| formula | symmetry | functional | density [g/cm³] | energy above competing phases [meV/atom] | cohesive energy [eV/atom] | states at Fermi level [per eV per atom] |
|---|---|---|---|---|---|---|
| Rh2GaSn2 | P-3m1 | r2SCAN | 9.43 | 40 | 4.51 | 0.23 |